First-principles data

DFT-r2SCAN gives Sr$_3$Ga$_2$O$_6$ (space group I4/mmm, tetragonal) a strongest infrared line of 301 cm-1, a strongest infrared line's intensity of 2306 km/mol, a total infrared intensity of 7100 km/mol and a highest polar longitudinal frequency of 696 cm-1.